Compound & Space group & System & Functional & Remark & Result & lab value \\
\hline
P1 Sn1 & I4mm & r2SCAN-relaxed structure & r2SCAN with spin–orbit coupling + Boltzmann transport with a constant mean free path & the same calculation in r2SCAN missed its lab check; so anisotropic that a polycrystal's value can lie far from the mean & normal Hall coefficient at 295 K (low field along a, negative for n-type conduction) -2.99 ×10⁻¹⁰ m³/C; low-field ordinary Hall coefficient R$_H$ at 295 K for B ∥ c -2.79 ×10⁻¹⁰ m³/C; ordinary Hall effect (OHE) coefficient averaged over orientations at 295 K (weak field, negative for electrons) -2.92 ×10⁻¹⁰ m³/C & - \\
amorphous InGaZnO$_4$ generated with a cooling rate of 3 K/ps & - & Zn atom (neighbours O at 1.96, 1.96, 2.00, 2.14 and 2.34 Å; nearest metal Ga at 2.80 Å; 3.02 Å from the defect) at interstitial H (charge +1; as a hydroxyl; nearest metals Zn at 2.4 Å, In at 2.7 Å, Zn at 2.9 Å, Ga at 3.0 Å and Zn at 3.0 Å) & LAK ΔSCF on r2SCAN geometries & not checked against measurements; a learned potential made the glass; includes a lasting rearrangement of the glass; without the cell's charged background, about 0.2 eV higher per unit of positive charge & XPS chemical shift ΔE$_b$ of the Zn 2p level relative to its mean in the defect-free film -0.18 eV & - \\
gas-phase dissociative ionization e⁻ + SiMe2Et → SiMe2⁺ + C2H5 + 2 e⁻ & - & - & B2GP-PLYP-D3(BJ)//ωB97X-D3(BJ) & not checked against measurements & thermodynamic energy threshold E$_{thr}$ at 0 K 10.15 eV & - \\
gas-phase ion-pair formation e⁻ + As(NMe2)3 → As(NMe2)2⁺ + NMe2⁻ + e⁻ & - & - & PBE0-D3(BJ)//ωB97X-D3(BJ) & not checked against measurements & thermodynamic energy threshold E$_{thr}$ at 0 K 7.76 eV & - \\
the gas-phase reaction SiMe3(OMe) + NH3 → SiMe3(NH2) + MeOH & - & - & PBE0-D3(BJ) & not checked against measurements & 298 K reaction enthalpy 47.1 kJ mol⁻¹; reaction entropy at 298 K and 1 bar 17 J/(mol K) & - \\
the gas-phase protolysis TiCl4 + (CH3)3CNH2 → Ti((CH3)3CNH)Cl3 + HCl & - & - & ωB97X-D3(BJ) & - & length of the first reactant's titanium–chlorine bond undergoing reaction 2.16 Å; Mayer bond order of the reacting Ti-Cl bond in the first reactant 1.20; Hirshfeld stockholder charge of the first reactant's titanium atom 0.42 e; length of the reacting H–N bond in the second reactant 1.02 Å; MBO of the reacting H–N bond in reactant 2 0.99 & - \\
a-InZnO (In:Zn = 1:3) & - & Zn atom (bonded to 4 O; to 5 O without the defect; 3.72 Å from the defect) at an O vacancy (charge +2; the missing O was bonded to 2 In and 2 Zn; nearest metals In at 2.2 Å, Zn at 2.5 Å, Zn at 2.5 Å, In at 2.7 Å and In at 3.2 Å) & LAK on r2SCAN geometries & such values missed their lab check; a learned potential made the glass & ⁶⁷Zn C_Q -13.2 MHz & - \\
the aqueous cleavage of the Si-Ge bond of SiHF2-GeH3 (a cluster model of SiGe) by HF2⁻ & - & 3 further explicit waters, etchant at 1 mol/L, associative path & ωB97M-V/SMD//B3LYP-D4 & this method missed its lab check; the change with temperature is unreliable; ωB97M-V's barriers for Ge and SiGe are far above those from measured etch rates & effective activation Gibbs energy at 80 °C (maximum rise above the lowest preceding minimum, reactants included) 39.7 kJ mol⁻¹; log10 of the Eyring rate constant per bond (s⁻¹) at 80 °C and 1 M etchant 7.0 & - \\
Pd2 Si1 & P$\bar{6}$2m & randomly distributed Pd vacancies, concentration 18% on the palladium sublattice, 12.2 per 100 sites overall, frozen ions, orientationally averaged & PBEsol + Kubo-Greenwood & not checked against measurements; part may come from the host's own distortion; a cell changed shape, which a film might not allow & residual resistivity ρ$_0$ 58.1 μΩ cm; concentration-normalised residual resistivity of the defects 4.8 μΩ cm per % of sites & - \\
kotulskite (PdTe) & P6$_3$/mmc & - & r2SCAN & - & unit-cell edge length a 4.182 Å; c-axis lattice parameter 5.740 Å & a = 4.14 Å (NiAs type) \\
wurtzite BeO & - & $\mathrm{In_{Be}}$ center, q = -1 & PBEsol & from a small supercell, whose images affect the defect strongly & minimum principal value of the onsite force-constant tensor Φ$_{ii}$ of the indium atom 16.4 eV/Å²; intermediate principal value of the onsite force-constant tensor Φ$_{ii}$ of the indium atom 16.7 eV/Å²; maximum principal value of the onsite force-constant tensor Φ$_{ii}$ of the indium atom 16.7 eV/Å² & - \\
CF$_2$O* → CF$_2$* + O* on Ru(0001) & - & - & harmonic transition-state theory on rev-vdW-DF2 & this method missed its lab check on barriers & log10 k$_{fwd}$ (s⁻¹) at 200 °C 5.7; log10 k$_{fwd}$ (s⁻¹) at 300 °C 7.1; log10 k$_{fwd}$ (s⁻¹) at 400 °C 8.0; log10 of the site-normalized backward rate constant in s⁻¹ at unit coverages, 300 °C 1.7; log₁₀ of the surface reaction probability per collision from the gas phase at 300 °C -2.5 & - \\
wurtzite Al0.67Sc0.33N with Y on 16.7% of the cation sites & - & (0001) film at -3% biaxial strain, one quasi-random Al24Sc16Y8N48 cell, single domain & r2SCAN+rVV10 & this method missed its lab check & out-of-plane d$_{33}$,f of a substrate-clamped film 9.30 pm/V & - \\
2H-WSe$_2$ & - & $\mathrm{Zn_{W}}$ center & DD-RSH-CAM & - & ZPL for capture of a valence-band hole (initial charge state -2) 1.12 eV; relaxation energy for hole capture in charge state -2 0.06 eV; photoluminescence peak energy for radiative recombination of a valence-band hole with the defect in charge state -2 1.06 eV; full width at half maximum of the emission band at 300 K for hole capture at charge -2 0.13 eV & - \\
isolated neutral Ar–La atom pair & - & lowest state found, impact parameter b = 0, vs. E$_{cm}$ & scalar-relativistic CCSD(T) & not checked against measurements; less sure, as one determinant describes the pair poorly & apsis of the collision at 3 eV 2.191 Å & - \\
baddeleyite-type HfO$_2$ & - & $\mathrm{As_{Hf}}$ center, charge -2, spin 1/2, about C1 symmetry, nucleus: O with 3 Hf at 2.05 to 2.14 Å, 2.37 Å from the atom with the most spin & HSE06 & this charge is never the stable one & local p-channel spin population (PAW-sphere projection) 0.022 electrons & - \\
rutile-phase TiO$_2$ containing 4 F in place of O and 1 vacant Ti site per 8 formula units & - & lowest-energy configuration found, zero stress, space group C2/m, axes of the ideal rutile cell with a ≤ b & r2SCAN+rVV10 & this method missed its lab check; undoped rutile TiO2 comes out much too soft & frequency of the a-polarised soft phonon 71 cm^-1; ω$_{soft}$ (E ∥ b) 71 cm^-1; frequency of the soft mode polarized along c 71 cm^-1; a-axis soft-mode contribution normalized to the a-axis ionic dielectric constant 0.38; soft-mode dielectric strength normalised to the sum over all polar phonons (E ∥ b) 0.38; ratio of the soft-mode dielectric strength to the ionic permittivity along c 0.21 & - \\
fcc Ni & - & $\mathrm{Sc_{Ni}}$ center & RPBE & - & local magnetic moment on the solute atom -0.2 μB; ΔM$_{tot}$ (defective minus pristine cell) -3.0 μB & - \\
displacement of 2 H$_2$O from aqueous [Al(H$_2$O)$_6$]³⁺ by one C$_5$HF$_6$O$_2$⁻ anion to form [Al(C$_5$HF$_6$O$_2$)(H$_2$O)$_4$]²⁺ & - & ligand, in any protonation state: hexafluoroacetylacetonate & r2SCAN-D4/SMD//B3LYP-D4 with no outer waters & the same calculation in ωB97M-V/SMD missed its lab check; the method's mean absolute error on like measurements is 8.8 log units & log10 of the complex formation constant at 25 °C 9.4 & - \\
isolated neutral Si–Hf atom pair & - & lowest potential curve found, separated-atom asymptote set to zero & scalar-relativistic r2SCAN & not checked against measurements & energy relative to the separated atoms at R = 0.25 Å 9480.7 eV; energy relative to the separated atoms at R = 0.3 Å 6005.8 eV; energy relative to the separated atoms at R = 0.35 Å 4004.0 eV; energy relative to the separated atoms at R = 0.4 Å 2782.1 eV; energy relative to the separated atoms at R = 0.45 Å 1984.3 eV; energy relative to the separated atoms at R = 0.5 Å 1434.8 eV & - \\
3C-SiC & F-43m & Re on Si's site & r2SCAN with HSE06 band edges & - & ZPL (e⁻ capture at q = +2) 1.75 eV; relaxation energy for electron capture in charge state +2 0.32 eV; average phonon energy ⟨ħω⟩ for electron trapping at a defect of charge +2 96 meV; lower limit on the Huang–Rhys factor for electron capture by a center of charge +2 3.3; classical nonradiative multiphonon (NMP) barrier for electron capture in charge state +2 1.63 eV; PL FWHM (300 K, electron capture, initial charge +2) 0.42 eV & - \\
amorphous oxide with a metal composition of In:Ga:Zn = 5:1:6 & - & Zn atom (bonded to 4 O; to 5 O without the defect; 2.38 Å from the defect) at an O vacancy holding one H (charge +1; as H on metal; the missing O was bonded to 2 In and 2 Zn; nearest metals Zn at 2.0 Å, In at 2.3 Å, Zn at 2.4 Å, In at 2.5 Å and Zn at 2.9 Å) & LAK on r2SCAN geometries & such values missed their lab check; a learned potential made the glass & ⁶⁷Zn C_Q 48.3 MHz & - \\
gas-phase reaction BCl2(OEt) → BCl(OEt) + Cl & - & - & a collision-limit estimate on PBE0-D3(BJ) & not checked against measurements & log10 of an upper bound on the high-pressure rate constant in s⁻¹ at 200 °C -37.1; log10 of an upper bound on the high-pressure rate constant in s⁻¹ at 300 °C -27.6; log10 of an upper bound on the high-pressure rate constant in s⁻¹ at 400 °C -20.9 & - \\
methylated amorphous SiO$_2$ with 2.8 × 10¹⁴ Si-CH$_3$/cm² and 1.4 × 10¹⁴ OH/cm² (SiOCH model) & - & tris(acetylacetonato)ruthenium adsorbed on a full inhibitor layer of bis(dimethylamino)dimethylsilane (bound by SiMe2(NMe2)2 + H* → SiC4H12N* + C2H7N; 0.7 per nm²), supercell area of 1.45 nm² & rev-vdW-DF2//r2SCAN+rVV10 & not checked against measurements; crowded by its periodic images; one patch of a glass that a learned potential made; the slab may have a lower form & non-dissociative adsorption energy (negative if bound) -0.95 eV & - \\
Hf$_{0.5}$Zr$_{0.5}$O$_2$/SiO$_2$ on a (001)-oriented silicon substrate & - & O atom (bonded to 2 Si at 1.65 to 1.66 Å with an angle of 145°; 1.7 Å from the defect's centre; 0.1 Å into the Si from the Si/SiO2 interface at the channel's upper face) at a Si dangling bond (backed by two Si and one O) (charge 0; spin moment 1 μB; 0.6 Å into the Si from the Si/SiO2 interface at the channel's upper face) in a stack & PBEsol ΔSCF on HSE06 geometries & atoms' shifts narrowly missed their lab check; one small model of the interface & O 1s chemical shift due to initial-state effects, relative to the same atom in the defect-free system 0.02 eV; final-state relaxation contribution to the O 1s BE shift vs. the same atom with no defect -0.14 eV & - \\
isolated neutral P–Tc atom pair & - & lowest state found, impact parameter b = 0, vs. E$_{cm}$ & scalar-relativistic LDA & not checked against measurements & apsis of the collision at 1 eV 1.574 Å; apsis of the collision at 3 eV 1.526 Å; apsis of the collision at 10 eV 1.411 Å; apsis of the collision at 30 eV 1.234 Å; apsis of the collision at 100 eV 0.998 Å; apsis of the collision at 300 eV 0.770 Å & - \\
isolated neutral V–Nb atom pair & - & lowest potential curve found, separated-atom asymptote set to zero & scalar-relativistic ωB97M-V & not checked against measurements & energy relative to the separated atoms at R = 0.25 Å 9755.9 eV; energy relative to the separated atoms at R = 0.3 Å 6491.4 eV; energy relative to the separated atoms at R = 0.35 Å 4348.8 eV; energy relative to the separated atoms at R = 0.4 Å 3009.2 eV; energy relative to the separated atoms at R = 0.45 Å 2160.1 eV; energy relative to the separated atoms at R = 0.5 Å 1586.1 eV & - \\
Sn(OH)$_3$(NHSn(OH)$_3$) → Sn(OH)$_3$(OP(O)(OH)$_2$) step in water (H$_3$PO$_4$ consumed, Sn(OH)$_3$(NH$_2$) produced) & - & 1 M undissociated species in pure water, implicit solvent only & ωB97M-V/C-PCM//B3LYP-D4 & checked against only a few measurements & change in Gibbs energy on reaction at 25 °C -17.2 kJ mol⁻¹ & - \\
SnCl4 adsorbed on bare α-Al2O3(0001) & - & coverage 0.73 per nm², intact & r2SCAN+rVV10 & not checked against measurements; partly dissociated, with a bond stretched by over 18%; at best metastable, as a reacted form is lower in r2SCAN+rVV10 & ΔE$_{ads}$ (negative means binding) -2.64 eV & - \\
HBr adsorbed on bare W(110) & - & coverage 0.88 per nm², intact & rev-vdW-DF2 & at best metastable, as a reacted form is lower in r2SCAN+rVV10 & length of the shortest adsorbate-to-surface Br-W bond 2.76 Å & - \\
amorphous oxide with a metal composition of In:Ga:Zn = 1:4:1 & - & Ga atom (neighbours O at 1.85, 1.85, 1.89 and 1.89 Å; nearest metal Ga at 2.98 Å; 2.15 Å from the defect) at an O vacancy (charge +2; the missing O was bonded to 1 In and 2 Ga; nearest metals Ga at 1.7 Å, Ga at 2.1 Å, In at 2.8 Å, Zn at 3.0 Å and Ga at 3.4 Å) & HSE06 ΔSCF on r2SCAN geometries & not checked against measurements; a learned potential made the glass; without the cell's charged background, about 0.2 eV higher per unit of positive charge & XPS chemical shift ΔE$_b$ of the Ga 2p level relative to its mean in the defect-free film 0.73 eV & - \\
gaseous SiCl3(StBu)⁻ & - & doublet, in loosely held pieces, anion of: (tert-butanethiolato)trichlorosilane & ωB97X-D3(BJ) & - & stockholder (Hirshfeld) charge on Si 0.22 e; least positive Hirshfeld partial charge among the chlorine atoms -0.22 e; maximum Hirshfeld partial charge among the Cl atoms -0.18 e; Hirshfeld spin population ρ$_{spin}$(Si) 0.01; lowest Hirshfeld spin population on a single Cl atom 0.00; most positive spin population of an individual chlorine atom from Hirshfeld analysis 0.01 & - \\